Computed values

1. SnSi2CGe2 in Imm2: DFT-PBEsol average volume per atom 19.0 A^3/atom
2. Cd1 F6 Pb1 in R3̄, biaxially strained by +1.5% in the (0001) plane: PET-MAD-S 1.6 (machine-learned potential) average volume per atom 16.1 A^3/atom